Calculated properties

## amorphous La76Ti24 oxide
r2SCAN with HSE06's shift results
remark: a learned potential made the glass
calculated Tauc gap energy ET: 4.729 eV
n at 633 nm: 2.098